Crystal; Symmetry; Theory; Calculated energy difference ΔE (absorption onset minus band gap) [eV]; Energy at which direct absorption first reaches 10 per micrometre [eV]; Direct optical absorption coefficient α at λ = 589 nm [per μm]; Ideal PCE at 0.5 μm absorber thickness (direct transitions only) [%]
Ba2GeTe5; Cm, No. 8; r2SCAN+rVV10 shifted to the HSE06 gap; 0.25; 1.51; 17; 17.1
copper(I) vanadate; I-42m, No. 121; r2SCAN shifted to the HSE06 gap; 0.62; 2.67; 0.45; 13.6
stannite SnCdAg2S4; -; r2SCAN+rVV10 shifted to the HSE06 gap; 0.02; 2.59; 6.7; 31.9
Ba3MnFe2O8; P-3m1; r2SCAN+U shifted to the HSE06 gap; 0.19; 2.60; 0.00; 9.7
RbMnVI6; C2; r2SCAN+U+rVV10 shifted to the HSE06 gap; 0.15; 3.56; 3.4; 24.6
Fr2NiCl5; P4/mmm; r2SCAN+U+rVV10 shifted to the HSE06 gap; 0.12; 2.06; 10; 22.7
Na2Cr2USe6; C2/m; r2SCAN shifted to the HSE06 gap; 0.24; 2.69; 2.8; 22.4
SnScCuSeS2; Cmcm, No. 63; r2SCAN shifted to the HSE06 gap; 0.76; 2.57; 1.4; 12.0
2H-AlAuO2; -; r2SCAN shifted to the HSE06 gap; 0.86; 2.72; 0.00; 6.1
Sr2MnSbO6; I4/m; r2SCAN+U shifted to the HSE06 gap; 0.80; 2.91; 0.00; 4.5
NiFe2Ti3P6O24; P1, No. 1; r2SCAN+U shifted to the HSE06 gap; 0.01; 3.96; 0.00; 7.1
AmCsCl6; R-3m, No. 166; r2SCAN+rVV10 shifted to the HSE06 gap; 0.35; 2.08; 12; 21.4